DFT results

amorphous-phase InGaZnO4, O atom (bonded to 2 Ga and 1 Zn; to 1 In, 2 Ga and 1 Zn without the defect; 3.00 Å from the defect) at interstitial H (charge +1; as a hydroxyl; nearest metals Ga at 2.5 Å, In at 2.6 Å, In at 2.7 Å, In at 2.9 Å and Ga at 2.9 Å)
functional: LAK on r2SCAN geometries
remark: such values missed their lab check; a learned potential made the glass; includes a lasting rearrangement of the glass
nuclear quadrupole coupling constant C_Q of ¹⁷O: 4.21 MHz